Calculated properties

At the HSE06 on r2SCAN geometries level, an O atom (bonded to 2 In and 2 Ga at 1.89 to 2.26 Å) in amorphous oxide of In and Ga in the atomic ratio 1:1 (defect-free, quenched sample 4) (remark: such values missed their lab check; a learned potential made the glass) shows an electric quadrupole coupling constant C_Q of the O-17 nucleus of 2.14 MHz. At the r2SCAN meta-GGA level, an O atom (of a hydroxyl; neighbours Ga at 1.92 Å (which has 5 O), In at 2.18 Å (5 O); H at 0.971 Å; 0.97 Å from the defect) at interstitial H (charge -1; as a hydroxyl; nearest metals Ga at 2.4 Å, In at 2.7 Å, Ga at 2.7 Å, In at 2.9 Å and Ga at 3.2 Å) in InGaZnO4 (amorphous, quench rate = 3 K/ps) (remark: such values missed their lab check; a learned potential made the glass; it may ionize in a larger cell; metals trap two of the electrons, and in HSE06 such forms are almost never as stable as charge +1; the sign means little, as η is near 1) shows an electric quadrupole coupling constant C_Q of the O-17 nucleus of 6.91 MHz and an asymmetry parameter η of the electric field gradient tensor of 0.83. According to r2SCAN meta-GGA, an O atom (bonded to 2 In and 2 Zn at 1.94 to 2.26 Å) (the higher in coupling of 2 such) in amorphous multicomponent oxide with In, Ga and Zn cations in a mole ratio of 2:1:2 (defect-free, quenched sample 1) (remark: such values missed their lab check; a learned potential made the glass) has an electric quadrupole coupling constant C_Q of the O-17 nucleus of 2.03 MHz and an asymmetry parameter η of the electric field gradient tensor of 0.89. At the HSE06 on r2SCAN geometries level, an O atom (bonded to 3 In and 1 Zn; 2.97 Å from the defect) at an O vacancy holding one H (charge -1; as H on metal; the missing O was bonded to 1 In, 1 Ga and 1 Zn; nearest metals Ga at 1.4 Å, In at 1.8 Å, Zn at 2.2 Å, In at 3.2 Å and Zn at 3.3 Å) in amorphous multicomponent oxide with In, Ga and Zn cations in a mole ratio of 4:2:3 (remark: such values missed their lab check; a learned potential made the glass; it may ionize in a larger cell; metals trap two of the electrons, and in HSE06 such forms are almost never as stable as charge +1) shows an electric quadrupole coupling constant C_Q of the O-17 nucleus of 1.57 MHz. At the LAK on r2SCAN geometries level, an O atom (bonded to 2 In and 1 Zn; to 2 In, 1 Ga and 1 Zn without the defect; 2.33 Å from the defect) at an O vacancy (charge +2; the missing O was bonded to 2 In and 1 Zn; nearest metals Zn at 2.0 Å, In at 2.4 Å, In at 2.5 Å, In at 3.4 Å and In at 3.5 Å) in amorphous multicomponent oxide with In, Ga and Zn cations in a mole ratio of 5:1:3 (remark: such values missed their lab check; a learned potential made the glass) shows an electric quadrupole coupling constant C_Q of the O-17 nucleus of 4.13 MHz. According to HSE06 on r2SCAN geometries, an O atom (bonded to 1 In and 3 Zn; 3.38 Å from the defect) at an O vacancy (charge +2; the missing O was bonded to 1 In and 3 Zn; nearest metals Zn at 2.0 Å, Zn at 2.2 Å, Zn at 2.5 Å, In at 2.6 Å and Zn at 3.4 Å) in amorphous In-Zn oxide (In:Zn = 1:1) (remark: such values missed their lab check; a learned potential made the glass) has an electric quadrupole coupling constant C_Q of the O-17 nucleus of 2.52 MHz. According to HSE06 on r2SCAN geometries, an O atom (bonded to 1 In, 1 Ga and 1 Zn; 2.55 Å from the defect) at an O vacancy (charge +2; the missing O was bonded to 3 In and 1 Zn; nearest metals In at 2.4 Å, In at 2.4 Å, In at 2.4 Å, Zn at 2.9 Å and In at 3.2 Å) in amorphous In-Ga-Zn oxide (In:Ga:Zn = 3:1:2) (remark: such values missed their lab check; a learned potential made the glass) has an electric quadrupole coupling constant C_Q of the O-17 nucleus of 5.49 MHz. At the r2SCAN meta-GGA level, an O atom (bonded to 4 In at 2.18 to 2.27 Å) in amorphous multicomponent oxide with In, Ga and Zn cations in a mole ratio of 2:2:1 (defect-free, quenched sample 8) (remark: such values missed their lab check; a learned potential made the glass) shows an electric quadrupole coupling constant C_Q of the O-17 nucleus of -1.12 MHz and an asymmetry parameter η of the electric field gradient tensor of 0.76. According to r2SCAN meta-GGA, an O atom (bonded to 3 In and 1 Zn; 2.91 Å from the defect) at an O vacancy holding one H (charge +1; as H on metal; the missing O was bonded to 1 In, 2 Ga and 1 Zn; nearest metals Ga at 1.8 Å, In at 2.0 Å, Ga at 2.5 Å, Zn at 2.6 Å and Ga at 3.7 Å) in amorphous In-Ga-Zn oxide (In:Ga:Zn = 1:2:1) (remark: such values missed their lab check; a learned potential made the glass) has an electric quadrupole coupling constant C_Q of the O-17 nucleus of -2.72 MHz and an asymmetry parameter η of the electric field gradient tensor of 0.40. According to HSE06 on r2SCAN geometries, an O atom (bonded to 2 Ga and 2 Zn; 3.81 Å from the defect) at interstitial H (charge +1; as a hydroxyl; nearest metals Ga at 2.4 Å, Ga at 2.6 Å, Zn at 2.6 Å, Zn at 2.6 Å and Zn at 2.6 Å) in amorphous oxide of Ga and Zn in the atomic ratio 1:1 (remark: such values missed their lab check; a learned potential made the glass; includes a lasting rearrangement of the glass) has an electric quadrupole coupling constant C_Q of the O-17 nucleus of 2.67 MHz. At the r2SCAN meta-GGA level, an O atom (bonded to 3 Ga; 2.62 Å from the defect) at an O vacancy holding two H (charge +2; as one H on metal and a hydroxyl; the missing O was bonded to 1 In and 3 Ga; nearest metals Ga at 1.9 Å, Ga at 2.2 Å, Ga at 2.3 Å, In at 2.5 Å and Ga at 3.6 Å) in amorphous oxide of In and Ga in the atomic ratio 1:5 (remark: such values missed their lab check; a learned potential made the glass) shows an electric quadrupole coupling constant C_Q of the O-17 nucleus of 6.18 MHz and an asymmetry parameter η of the electric field gradient tensor of 0.41. At the LAK on r2SCAN geometries level, an O atom (bonded to 1 In, 2 Ga and 1 Zn; 2.91 Å from the defect) at interstitial H (charge -1; as H on metal; nearest metals Ga at 1.6 Å, Ga at 2.4 Å, Zn at 2.4 Å, Ga at 2.8 Å and Zn at 2.9 Å) in amorphous multicomponent oxide with In, Ga and Zn cations in a mole ratio of 1:3:2 (remark: such values missed their lab check; a learned potential made the glass; usually not the lowest form at this charge; includes a lasting rearrangement of the glass) shows an electric quadrupole coupling constant C_Q of the O-17 nucleus of 2.96 MHz. At the r2SCAN meta-GGA level, an O atom (bonded to 2 In and 1 Ga at 1.93 to 2.16 Å) in amorphous In-Ga oxide (In:Ga = 3:1) (defect-free, quenched sample 4) (remark: such values missed their lab check; a learned potential made the glass) shows an electric quadrupole coupling constant C_Q of the O-17 nucleus of 3.48 MHz and an asymmetry parameter η of the electric field gradient tensor of 0.56. According to HSE06 on r2SCAN geometries, an O atom (bonded to 3 Ga; 3.03 Å from the defect) at an O vacancy (charge 0; the missing O was bonded to 2 In and 2 Zn; nearest metals In at 1.7 Å, Zn at 2.1 Å, In at 2.2 Å, Zn at 2.6 Å and Ga at 3.2 Å) in amorphous In-Ga-Zn oxide (In:Ga:Zn = 3:1:1) (remark: such values missed their lab check; a learned potential made the glass) has an electric quadrupole coupling constant C_Q of the O-17 nucleus of 6.24 MHz. According to HSE06 on r2SCAN geometries, an O atom (bonded to 3 Zn; to 1 In and 3 Zn without the defect; 2.94 Å from the defect) at an O vacancy holding one H (charge +1; as H on metal; the missing O was bonded to 1 In and 2 Zn; nearest metals Zn at 1.9 Å, In at 2.0 Å, Zn at 2.0 Å, In at 3.2 Å and Zn at 3.3 Å) in amorphous oxide of In and Zn in the atomic ratio 1:2 (remark: such values missed their lab check; a learned potential made the glass) has an electric quadrupole coupling constant C_Q of the O-17 nucleus of 3.55 MHz. At the HSE06 on r2SCAN geometries level, an O atom (bonded to 2 Ga and 1 Zn; 3.97 Å from the defect) at interstitial H (charge +1; as a hydroxyl; nearest metals Zn at 2.4 Å, Zn at 2.5 Å, Zn at 2.6 Å, Zn at 2.8 Å and Zn at 2.9 Å) in amorphous multicomponent oxide with In, Ga and Zn cations in a mole ratio of 1:3:6 (remark: such values missed their lab check; a learned potential made the glass; includes a lasting rearrangement of the glass) shows an electric quadrupole coupling constant C_Q of the O-17 nucleus of 5.17 MHz. According to r2SCAN with semicore states, an O atom (bonded to 2 In and 1 Ga at 1.91 to 2.23 Å) in amorphous multicomponent oxide with In, Ga and Zn cations in a mole ratio of 2:1:1 (defect-free, quenched sample 1) (remark: such values missed their lab check; a learned potential made the glass) has an electric quadrupole coupling constant C_Q of the O-17 nucleus of 4.10 MHz. At the LAK on r2SCAN geometries level, an O atom (bonded to 3 Ga; 2.49 Å from the defect) at an O vacancy holding one H (charge +1; as H on metal; the missing O was bonded to 4 Ga; nearest metals Ga at 1.8 Å, Ga at 2.0 Å, Ga at 2.2 Å, Ga at 2.2 Å and Ga at 3.3 Å) in amorphous In-Ga oxide (In:Ga = 1:2) (remark: such values missed their lab check; a learned potential made the glass) shows an electric quadrupole coupling constant C_Q of the O-17 nucleus of 5.89 MHz. According to HSE06 on r2SCAN geometries, an O atom (bonded to 2 In and 2 Zn; 3.62 Å from the defect) at interstitial H (charge +1; as a hydroxyl; nearest metals Zn at 2.6 Å, Ga at 2.7 Å, Zn at 2.8 Å, Zn at 2.8 Å and In at 2.9 Å) in amorphous multicomponent oxide with In, Ga and Zn cations in a mole ratio of 5:1:6 (remark: such values missed their lab check; a learned potential made the glass) has an electric quadrupole coupling constant C_Q of the O-17 nucleus of -2.64 MHz. At the HSE06 on r2SCAN geometries level, an O atom (bonded to 2 In and 2 Zn; 3.06 Å from the defect) at an O vacancy (charge 0; the missing O was bonded to 2 In and 2 Zn; nearest metals In at 1.7 Å, Zn at 2.2 Å, In at 2.4 Å, Zn at 2.6 Å and Zn at 3.3 Å) in amorphous oxide of In and Zn in the atomic ratio 2:1 (remark: such values missed their lab check; a learned potential made the glass) shows an electric quadrupole coupling constant C_Q of the O-17 nucleus of 2.58 MHz.